crystal, symmetry, system, functional, remark, result
NiAl, Pm-3m, "Mn on Al's site at the antiphase boundary on (110), with a shift of 1/2[1-11], after sliding sideways from the ideal structure", PBEsol on r2SCAN geometries, not checked against measurements, "segregation energy (on the site nearest the fault plane, negative if bound) -0.080 eV"
thermal ALD of Mo on Mo(110) using MoO₂F₂ and Al(CH₃)₃, -, "doses: 10 Pa for 2 s then 100 Pa for 10 s, with 5 s purges", a mean-field microkinetic model on r2SCAN+rVV10//rev-vdW-DF2 (worse than guessing on published processes), "this model missed its lab check; saturation is unsure, as dense layers rebuild the surface; no growth of Mo, with solid Al2O3 favoured; that may be false, as this functional puts deposition too far uphill; not yet steady", net Mo growth per cycle (400 °C) 0.028 atoms/nm²
AlH(NH₂) + H⁻ channel of DEA to gaseous AlH₂(NH₂), -, -, B2GP-PLYP-D3(BJ)//ωB97X-D3(BJ), not checked against measurements, thermochemical threshold energy at 0 K 3.06 eV
Zr5Pb3Sn, P63/mcm, r2SCAN structure, r2SCAN + SOC + Boltzmann transport with a constant mean free path, the same calculation in r2SCAN missed its lab check; so anisotropic that a polycrystal's value can lie far from the mean, ordinary weak-field Hall coefficient at 295 K (negative if electron-like) (field along a) 0.262 ×10⁻¹⁰ m³/C; ordinary weak-field Hall coefficient at 295 K (negative if electron-like) (field along c) 7.71 ×10⁻¹⁰ m³/C; ordinary weak-field Hall coefficient at 295 K (negative if electron-like) (averaged over directions) 2.75 ×10⁻¹⁰ m³/C
amorphous indium gallium zinc oxide with an atomic ratio of In:Ga:Zn = 5:1:6, -, "O atom (neighbours In at 2.09 Å (which has 6 O), In at 2.14 Å (4 O), In at 2.19 Å (6 O), In at 2.38 Å (6 O); 3.1 Å from the defect) at an O vacancy (charge +1; the missing O was bonded to 4 In; nearest metals In at 1.7 Å, In at 2.2 Å, In at 2.3 Å, In at 2.4 Å and Zn at 3.7 Å)", HSE06 on r2SCAN geometries, not checked against measurements; a learned potential made the glass; it may ionize in a larger cell; this form is never the stable one in HSE06, isotropic ¹⁷O hyperfine coupling -54.6 MHz; principal ¹⁷O hyperfine value (smallest in size) -47.3 MHz; principal ¹⁷O hyperfine value (middle in size) -47.7 MHz; principal ¹⁷O hyperfine value (largest in size) -68.7 MHz
4H-SiC, P63mc, "interstitial Ta, in its lowest form at each charge", HSE06, not checked against measurements, "change in formation energy at a hydrostatic volume change of -1.5% (charge +1, Fermi level at the valence band top) 400 meV; change in formation energy at a hydrostatic volume change of +1.5% (charge +1, Fermi level at the valence band top) -387 meV; change in formation energy at -2% biaxial strain in the (001) plane (charge +1, Fermi level at the valence band top) 933 meV; change in formation energy at -1% strain under uniaxial stress along [100] in the most favourable orientation (charge +1, Fermi level at the valence band top) 231 meV; change in formation energy at +1% strain under uniaxial stress along [100] in the most favourable orientation (charge +1, Fermi level at the valence band top) -159 meV"
ScBr₃* + Al* → ScBr₂* + AlBr* on the Al/Sc-terminated Al₃Sc(111) surface, -, -, r2SCAN+rVV10//rev-vdW-DF2, this method puts whole depositions too far uphill, reaction energy (each species adsorbed separately) 0.77 eV
amorphous indium zinc oxide with an atomic In:Zn ratio of 1:3, -, "Zn atom (neighbours O at 1.93, 1.95 and 1.98 Å; nearest metal Zn at 2.85 Å; 1.58 Å from the defect) at an O vacancy (charge +1; the missing O was bonded to 1 In and 3 Zn; nearest metals Zn at 1.6 Å, In at 2.1 Å, Zn at 2.1 Å, Zn at 2.5 Å and Zn at 3.1 Å)", r2SCAN, a learned potential made the glass; it may ionize in a larger cell; this form is never the stable one in HSE06, net s spin on the atom (in its PAW sphere) 0.031 electrons; net p spin on the atom (in its PAW sphere) 0.031 electrons; net d spin on the atom (in its PAW sphere) 0.009 electrons
ligand-exchange pathway from BBr₃ + Al(CH₃)₃ to BBr₂CH₃ + Al(CH₃)₂Br in the gas phase, -, -, PBE0-D3(BJ)//ωB97X-D3(BJ), not checked against measurements, reaction enthalpy at 298 K -124.2 kJ/mol
bridged organosilica glass (SiCOH) with 25% CH₂ and 75% O bridges (simulated as Si₃₂C₁₆O₄₈H₃₂), -, "one Ne atom, TS at the diffusion bottleneck of one supercell, ring containing 9 Si, 3 C and 6 O, centred 1 Å from the nearest atom of the undistorted network, closest approach Ne···H 2.08 Å", r2SCAN+rVV10, the glass is a bond-switching model, Bader charge of Ne -0.03 e; largest displacement of an atom of the glass 1.54 Å; strain energy of the glass 0.34 eV
Ga₂O₃ in the amorphous state, -, "O atom (neighbours Ga at 1.83 Å (which has 4 O), Ga at 1.84 Å (4 O), Ga at 1.90 Å (3 O); 2.99 Å from the defect) at an O vacancy holding one H (charge 0; as H on metal; the missing O was bonded to 4 Ga; nearest metals Ga at 1.6 Å, Ga at 2.0 Å, Ga at 2.2 Å, Ga at 2.2 Å and Ga at 3.3 Å)", HSE06 on r2SCAN geometries, not checked against measurements; a learned potential made the glass; it may ionize in a larger cell; this form is never the stable one in HSE06, isotropic ¹⁷O hyperfine coupling -105 MHz; principal ¹⁷O hyperfine value (smallest in size) -96.0 MHz; principal ¹⁷O hyperfine value (middle in size) -97.0 MHz; principal ¹⁷O hyperfine value (largest in size) -123 MHz
"thermal ALD of IrSi on Si-terminated IrSi(011) (axes b < a < c) from Ir(EtCp)(cod), then Si2Cl6, then H2", -, "doses: 10 Pa for 2 s then 100 Pa for 10 s then 100 Pa for 10 s, with 5 s purges, cod: 1,5-cyclooctadiene", a mean-field microkinetic model on r2SCAN+rVV10//rev-vdW-DF2 (worse than guessing on published processes), "this model missed its lab check; growth from the precursor alone may be false; the model has no sink for the precursor's carbon, so any that stays limits growth; no growth of IrSi; that may be false, as this functional puts deposition too far uphill; not yet steady", net Ir growth per cycle (200 °C) 0.00 atoms/nm²; net Si growth per cycle (200 °C) 0.00 atoms/nm²
phosphosilicate glass with one P to eight Si (modelled as Si32P4O74), -, "one Cl2 molecule, at one cell's bottleneck, in a ring of 9 Si, 1 P and 10 O atoms, centred 1.9 Å from the nearest atom of the undisturbed glass, closest contact Cl to O 2.76 Å", r2SCAN+rVV10, not checked against measurements; the glass is a bond-switching model, "barrier to permeation (highest point of the easiest path through the glass, relative to the free gas) 1.45 eV; barrier to diffusion (highest point of the easiest path through the glass, relative to the lowest site) 1.54 eV; zero-point correction to the barrier to permeation 0.05 eV"
polar Pca2₁ ZrO₂ containing Y on 6.25% of cation sites together with compensating O-site vacancies on 1.56% of O sites, -, "(111) thin film under 0% biaxial strain, one quasirandom Zr₃₀Y₂O₆₃ supercell", r2SCAN, not checked against measurements, lattice constant a 5.290 Å; lattice constant b 5.089 Å; lattice constant c 5.132 Å
the reaction SiCl2I2* → SiClI2* + Cl* on Si-terminated Mo3Si(110), -, -, rev-vdW-DF2, not checked against measurements, reaction energy (each species adsorbed separately) -0.37 eV
silicon, -, "H interstitial adjacent to a substitutional Se atom, spin state with total moment 0 μB for defect charge +1 and 1 μB for defect charge 0", HISS, depends on the cell's size, mass-weighted displacement ΔQ between the charge states (+1/0) 0.63 amu^½ Å; largest displacement of an atom between the charge states (+1/0) 0.04 Å